With PBEsol on r2SCAN+rVV10 geometries, we obtain for perovskite SrTiO3:Hf (1 Hf_Ti per 4 f.u.) ((001) film at -2% biaxial strain, space group P4, pseudocubic axes a ≤ b) (remark: not checked against measurements; for one orientation of the dopants) a mean Born effective charge of Sr along a of 2.48 e, a mean Born effective charge of Sr along b of 2.48 e, a mean Born effective charge of Sr along c of 2.65 e, a mean Born effective charge of Hf along a of 6.40 e, a mean Born effective charge of Hf along b of 6.40 e and a mean Born effective charge of Hf along c of 6.30 e. Calculations on SrTiO3 with the perovskite structure ((111) film at +0.5% biaxial strain, space group Cc, pseudocubic axes a ≤ b ≤ c) with PBEsol on r2SCAN+rVV10 geometries (remark: not checked against measurements; its symmetry isn't settled) yield a mean Born effective charge of Sr along a of 2.54 e, a mean Born effective charge of Sr along b of 2.55 e, a mean Born effective charge of Sr along c of 2.55 e, a mean Born effective charge of Ti along a of 7.01 e, a mean Born effective charge of Ti along b of 7.04 e and a mean Born effective charge of Ti along c of 7.04 e.